First-principles data

formula; theory; remark; result
Al monomer at a close-packed step on Nb(110); transition-state theory on RPBE with PBEsol's prefactor; "the same calculation in r2SCAN+rVV10 missed its lab check on barriers; the slab's magnetism may be an artefact"; "rate per path of hopping on the terrace (25 °C) 3.5e+08 s⁻¹; rate per path of hopping on the terrace (100 °C) 2.2e+09 s⁻¹; rate per path of hopping on the terrace (250 °C) 1.8e+10 s⁻¹; rate per path of hopping on the terrace (400 °C) 5.7e+10 s⁻¹"
a single Rh adatom at an A step (with a square microfacet) of Pt(111); transition-state theory on RPBE with PBEsol's prefactor; "the same calculation in r2SCAN+rVV10 missed its lab check on barriers; functionals disagree on its spin"; "rate per path of hopping on the terrace (25 °C) 1.4e+09 s⁻¹; rate per path of hopping on the terrace (100 °C) 6.3e+09 s⁻¹; rate per path of hopping on the terrace (250 °C) 3.5e+10 s⁻¹; rate per path of hopping on the terrace (400 °C) 9e+10 s⁻¹"
single iridium adatom at the B-type step edge, with its triangular microfacet, on osmium (0001); transition-state theory on RPBE with r²SCAN+rVV10's prefactor; the same calculation in r2SCAN+rVV10 missed its lab check on barriers; "rate per path of hopping on the terrace (25 °C) 8.7 s⁻¹; rate per path of hopping on the terrace (100 °C) 1800 s⁻¹; rate per path of hopping on the terrace (250 °C) 790000 s⁻¹; rate per path of hopping on the terrace (400 °C) 2.3e+07 s⁻¹"
one Ag adatom at the A step of Zr(0001), the step with a square microfacet; transition-state theory on PBEsol; the same calculation in r2SCAN+rVV10 missed its lab check on barriers; rate per path of hopping on the terrace (25 °C) 4.6e+10 s⁻¹
single indium adatom at the B-type step edge, with its triangular microfacet, on gold (111); transition-state theory on PBEsol with r²SCAN+rVV10's prefactor; the same calculation in r2SCAN+rVV10 missed its lab check on barriers; rate per path of hopping on the terrace (25 °C) 4.5e+10 s⁻¹
single molybdenum adatom at the B-type step edge, with its triangular microfacet, on magnesium (0001); transition-state theory on r²SCAN+rVV10; "this method missed its lab check on barriers; the adatom is metastable, as it's lower once it enters or rearranges the surface; functionals disagree on its spin; only a scale, as the barrier is under 3 kT"; "rate per path of hopping on the terrace (25 °C) 3.3e+11 s⁻¹; rate per path of hopping on the terrace (100 °C) 4.1e+11 s⁻¹; rate per path of hopping on the terrace (250 °C) 5.3e+11 s⁻¹; rate per path of hopping on the terrace (400 °C) 6.1e+11 s⁻¹"
a single Cu adatom at an A step (with a square microfacet), with Sn in every second site of its edge, of Cu(111); transition-state theory on RPBE with r²SCAN+rVV10's prefactor; "the same calculation in r2SCAN+rVV10 missed its lab check on barriers; the adatom is metastable, as it's lower once it enters or rearranges the surface; the added element's arrangement is assumed; the prefactor is assumed, and may be tenfold off; only a scale, as the barrier is under 3 kT"; "rate per path of hopping on the terrace (25 °C) 3e+11 s⁻¹; rate per path of hopping on the terrace (100 °C) 4.9e+11 s⁻¹; rate per path of hopping on the terrace (250 °C) 8.4e+11 s⁻¹; rate per path of hopping on the terrace (400 °C) 1.1e+12 s⁻¹"
Fe monomer at a close-packed step on V(110); transition-state theory on RPBE with PBEsol's prefactor; "the same calculation in r2SCAN+rVV10 missed its lab check on barriers; the adatom is metastable, as it's lower once it enters or rearranges the surface; the program warned about an electronic state; functionals disagree on its spin"; "rate per path of hopping on the terrace (25 °C) 4.6e+08 s⁻¹; rate per path of hopping on the terrace (100 °C) 2.7e+09 s⁻¹; rate per path of hopping on the terrace (250 °C) 2.1e+10 s⁻¹; rate per path of hopping on the terrace (400 °C) 6.6e+10 s⁻¹"
single palladium adatom at the B-type step edge, with its triangular microfacet, on hafnium (0001); transition-state theory on RPBE with PBEsol's prefactor; the same calculation in r2SCAN+rVV10 missed its lab check on barriers; "rate per path of hopping on the terrace (25 °C) 2.4e+08 s⁻¹; rate per path of hopping on the terrace (100 °C) 1.5e+09 s⁻¹; rate per path of hopping on the terrace (250 °C) 1.2e+10 s⁻¹; rate per path of hopping on the terrace (400 °C) 3.9e+10 s⁻¹"
single platinum adatom at the B-type step edge, with its triangular microfacet, on palladium (111); transition-state theory on RPBE with PBEsol's prefactor; "the same calculation in r2SCAN+rVV10 missed its lab check on barriers; the adatom is metastable, as it's lower once it enters or rearranges the surface; the slab's magnetism may be an artefact"; "rate per path of hopping on the terrace (25 °C) 5.8e+09 s⁻¹; rate per path of hopping on the terrace (100 °C) 1.8e+10 s⁻¹; rate per path of hopping on the terrace (250 °C) 6.7e+10 s⁻¹"
Mo monomer at a close-packed step on Ag(100); transition-state theory on PBEsol with r²SCAN+rVV10's prefactor; "the same calculation in r2SCAN+rVV10 missed its lab check on barriers; the adatom is metastable, as it's lower once it enters or rearranges the surface"; "rate per path of hopping on the terrace (25 °C) 170 s⁻¹; rate per path of hopping on the terrace (100 °C) 19000 s⁻¹; rate per path of hopping on the terrace (250 °C) 4e+06 s⁻¹; rate per path of hopping on the terrace (400 °C) 8e+07 s⁻¹"
Ni monomer at a close-packed step on W(110); transition-state theory on r²SCAN+rVV10; "this method missed its lab check on barriers; the slab's magnetism may be an artefact"; "rate per path of hopping on the terrace (25 °C) 1900 s⁻¹; rate per path of hopping on the terrace (100 °C) 110000 s⁻¹; rate per path of hopping on the terrace (250 °C) 1.3e+07 s⁻¹; rate per path of hopping on the terrace (400 °C) 1.7e+08 s⁻¹"
one Au adatom at the A step of Rh(111), the step with a square microfacet; transition-state theory on PBEsol; the same calculation in r2SCAN+rVV10 missed its lab check on barriers; "rate per path of hopping on the terrace (25 °C) 5.9e+09 s⁻¹; rate per path of hopping on the terrace (100 °C) 1.7e+10 s⁻¹; rate per path of hopping on the terrace (250 °C) 5.7e+10 s⁻¹"
one Ti adatom at the A step of Al(111), the step with a square microfacet; transition-state theory on PBEsol with r²SCAN+rVV10's prefactor; "the same calculation in r2SCAN+rVV10 missed its lab check on barriers; the adatom is metastable, as it's lower once it enters or rearranges the surface; only a scale, as the barrier is under 3 kT"; "rate per path of hopping on the terrace (250 °C) 2.8e+11 s⁻¹; rate per path of hopping on the terrace (400 °C) 4.8e+11 s⁻¹"